Computed values

## YSc4AlN6 (P3m1)
GGA-PBEsol results
enthalpy of formation: -1.84 eV per atom